DFT results

PET-OMAD-S (machine-learned potential) run on PbTe [P63/mmc] finished: energy of formation = -0.34 eV/atom; vs measured: PbTe (altaite, Fm-3m): formation enthalpy -68.6 kJ/mol (298.15 K)